Calculated properties

When LiRh4As2 [R-3m] is calculated with r2SCAN+rVV10, the net spin moment is 0.00 μB per atom.
When wurtzite BeO [P63mc] is calculated with a fit to the RPA's screening (on r2SCAN's bands), the inverse range of the dielectric screening is 1.54 Å⁻¹.